Simulation summary

Compound & Symmetry & Functional & Remark & net spin moment [μ_B/atom] \\
\hline
Nb2Pt3Sn3 & Imm2 & r²SCAN & - & 0.00 \\
MnPt$_2$ & #71 & GGA-PBE & - & 0.00 \\
NiHf$_2$S$_4$ & #8 & r2SCAN+rVV10 & - & 0.00 \\
GeSiS4 & I-4 & r2SCAN+D4 & - & 0.00 \\
TaS$_3$ (tantalum trisulphide) & #11 & vdW-DF3-opt2 & - & 0.00 \\
Sr$_2$CrMoO$_6$ & #225 & r²SCAN & - & 0.20 \\
LiIn$_3$ & #221 & r2SCAN+rVV10 & - & 0.00 \\
PbAl$_2$S$_4$ & #82 & r2SCAN+rVV10 & - & 0.00 \\
Hf$_5$CN$_4$ & #166 & r²SCAN & - & 0.00 \\
SrGa$_2$Al$_2$ & #139 & r²SCAN & - & 0.00 \\
Na$_5$VS$_4$Cl$_2$ & #38 & r2SCAN+rVV10 & - & 0.00 \\
Mg$_6$AuSb$_2$ & #193 & r²SCAN & - & 0.00 \\
RbNa₂TbCl₆ & R3 & GGA-PBEsol & 4f moments left out & 0.00 \\
PbCd$_5$Ti$_7$O$_{20}$ & #1 & r²SCAN & - & 0.00 \\
AuPH$_2$ & #155 & r2SCAN+rVV10 & - & 0.00 \\
CsTh2Te6 & Immm & vdW-DF-cx & - & 0.00 \\